{"formula": "Li5Si2(0001) surface", "sg": "R-3m, rhombohedral", "xc": "RPBE", "RPBE adsorption energy of N [eV]": -0.70}